binary-encounter-Bethe (BEB) theory on G0W0 levels//ωB97X-D3(BJ) run on gaseous S(NH2)2, name: diamidosulfur (remark: not checked against measurements) finished: Maxwellian-averaged ionization rate coefficient at an electron temperature of 2 eV = 4e-16 m³/s, Maxwellian-averaged ionization rate coefficient at an electron temperature of 3 eV = 2.8e-15 m³/s, Maxwellian-averaged ionization rate coefficient at an electron temperature of 5 eV = 1.6e-14 m³/s, Maxwellian-averaged ionization rate coefficient at an electron temperature of 10 eV = 7.2e-14 m³/s
binary-encounter-Bethe (BEB) theory on G0W0 levels//ωB97X-D3(BJ) run on gaseous AlCl2(OMe), name: dichloro(methoxo)aluminium (remark: not checked against measurements) finished: Maxwellian-averaged ionization rate coefficient at an electron temperature of 2 eV = 1.9e-16 m³/s, Maxwellian-averaged ionization rate coefficient at an electron temperature of 3 eV = 2.1e-15 m³/s, Maxwellian-averaged ionization rate coefficient at an electron temperature of 5 eV = 1.6e-14 m³/s, Maxwellian-averaged ionization rate coefficient at an electron temperature of 10 eV = 9.1e-14 m³/s
binary-encounter-Bethe (BEB) theory on G0W0 levels//ωB97X-D3(BJ) run on gaseous ZnHCl, name: chlorohydridozinc (remark: not checked against measurements) finished: Maxwellian-averaged ionization rate coefficient at an electron temperature of 2 eV = 1.3e-16 m³/s, Maxwellian-averaged ionization rate coefficient at an electron temperature of 3 eV = 1.3e-15 m³/s, Maxwellian-averaged ionization rate coefficient at an electron temperature of 5 eV = 8.9e-15 m³/s, Maxwellian-averaged ionization rate coefficient at an electron temperature of 10 eV = 4.8e-14 m³/s
binary-encounter-Bethe (BEB) theory on G0W0 levels//ωB97X-D3(BJ) run on gaseous Ni(Me-amd)2, name: bis(N,N'-dimethylacetamidinato)nickel (remark: not checked against measurements) finished: Maxwellian-averaged ionization rate coefficient at an electron temperature of 2 eV = 1.7e-15 m³/s, Maxwellian-averaged ionization rate coefficient at an electron temperature of 3 eV = 1e-14 m³/s, Maxwellian-averaged ionization rate coefficient at an electron temperature of 5 eV = 5.5e-14 m³/s, Maxwellian-averaged ionization rate coefficient at an electron temperature of 10 eV = 2.6e-13 m³/s
binary-encounter-Bethe (BEB) theory on G0W0 levels//ωB97X-D3(BJ) run on gaseous RuCpH(CO), name: carbonyl(cyclopentadienyl)hydridoruthenium (remark: not checked against measurements) finished: Maxwellian-averaged ionization rate coefficient at an electron temperature of 2 eV = 1.1e-15 m³/s, Maxwellian-averaged ionization rate coefficient at an electron temperature of 3 eV = 6.9e-15 m³/s, Maxwellian-averaged ionization rate coefficient at an electron temperature of 5 eV = 3.7e-14 m³/s, Maxwellian-averaged ionization rate coefficient at an electron temperature of 10 eV = 1.7e-13 m³/s
binary-encounter-Bethe (BEB) theory on G0W0 levels//ωB97X-D3(BJ) run on gaseous Zn(OH)(Me-amd), name: (N,N'-dimethylacetamidinato)(hydroxo)zinc (remark: not checked against measurements) finished: Maxwellian-averaged ionization rate coefficient at an electron temperature of 2 eV = 5.9e-16 m³/s, Maxwellian-averaged ionization rate coefficient at an electron temperature of 3 eV = 4.1e-15 m³/s, Maxwellian-averaged ionization rate coefficient at an electron temperature of 5 eV = 2.5e-14 m³/s, Maxwellian-averaged ionization rate coefficient at an electron temperature of 10 eV = 1.3e-13 m³/s
binary-encounter-Bethe (BEB) theory on G0W0 levels//ωB97X-D3(BJ) run on gaseous BCl(NH2), name: amidochloroboron (remark: not checked against measurements) finished: Maxwellian-averaged ionization rate coefficient at an electron temperature of 2 eV = 2.7e-16 m³/s, Maxwellian-averaged ionization rate coefficient at an electron temperature of 3 eV = 1.9e-15 m³/s, Maxwellian-averaged ionization rate coefficient at an electron temperature of 5 eV = 1.2e-14 m³/s, Maxwellian-averaged ionization rate coefficient at an electron temperature of 10 eV = 5.8e-14 m³/s
binary-encounter-Bethe (BEB) theory on G0W0 levels//ωB97X-D3(BJ) run on gaseous GeF4(NH3), name: amminetetrafluorogermanium (remark: not checked against measurements) finished: Maxwellian-averaged ionization rate coefficient at an electron temperature of 2 eV = 3.2e-17 m³/s, Maxwellian-averaged ionization rate coefficient at an electron temperature of 3 eV = 5.3e-16 m³/s, Maxwellian-averaged ionization rate coefficient at an electron temperature of 5 eV = 5.9e-15 m³/s, Maxwellian-averaged ionization rate coefficient at an electron temperature of 10 eV = 4.5e-14 m³/s
binary-encounter-Bethe (BEB) theory on Hartree-Fock orbitals with an ωB97M-V threshold run on gaseous Ru(PhEt), name: (ethylbenzene)ruthenium (remark: not checked against measurements) finished: Maxwellian-averaged ionization rate coefficient at an electron temperature of 2 eV = 2.8e-15 m³/s, Maxwellian-averaged ionization rate coefficient at an electron temperature of 3 eV = 1.3e-14 m³/s
binary-encounter-Bethe (BEB) theory on G0W0 levels//ωB97X-D3(BJ) run on gaseous GaFI, name: fluoroiodogallium (remark: not checked against measurements) finished: Maxwellian-averaged ionization rate coefficient at an electron temperature of 2 eV = 3.9e-16 m³/s, Maxwellian-averaged ionization rate coefficient at an electron temperature of 3 eV = 2.9e-15 m³/s, Maxwellian-averaged ionization rate coefficient at an electron temperature of 5 eV = 1.7e-14 m³/s, Maxwellian-averaged ionization rate coefficient at an electron temperature of 10 eV = 7.5e-14 m³/s
binary-encounter-Bethe (BEB) theory on G0W0 levels//ωB97X-D3(BJ) run on gaseous MoFCl4, name: tetrachlorofluoromolybdenum (remark: not checked against measurements) finished: Maxwellian-averaged ionization rate coefficient at an electron temperature of 2 eV = 3.3e-16 m³/s, Maxwellian-averaged ionization rate coefficient at an electron temperature of 3 eV = 3.2e-15 m³/s, Maxwellian-averaged ionization rate coefficient at an electron temperature of 5 eV = 2.4e-14 m³/s, Maxwellian-averaged ionization rate coefficient at an electron temperature of 10 eV = 1.3e-13 m³/s
binary-encounter-Bethe (BEB) theory on G0W0 levels//ωB97X-D3(BJ) run on gaseous Hf(NMe2)3, name: tris(dimethylamido)hafnium (remark: not checked against measurements) finished: Maxwellian-averaged ionization rate coefficient at an electron temperature of 2 eV = 3e-15 m³/s, Maxwellian-averaged ionization rate coefficient at an electron temperature of 3 eV = 1.4e-14 m³/s, Maxwellian-averaged ionization rate coefficient at an electron temperature of 5 eV = 6.1e-14 m³/s, Maxwellian-averaged ionization rate coefficient at an electron temperature of 10 eV = 2.6e-13 m³/s